reaction CH3C(CH2)CHC(CH3)CH2O* → dmpd* + O* on Ru(10-11), dmpd: 2,4-dimethylpentadienyl by RPBE//rev-vdW-DF2 -> barrier height from the adsorbed reactant to the transition state 0.63 eV